N1 Ti1 in Fm-3m, #225, using the TiC cell parameters by SCAN -> calculated E_gap 0.00 eV [observed: unstrained N1 Ti1 (rock-salt (B1), Fm-3m): band gap = 0 eV (a metal, no gap)]
Be2 Cd1 O4 Zn1 in Pm, #6, [100] axis strained by -1.5%, remaining dimensions unchanged by HSE06@PBE -> calculated E_gap 3.01 eV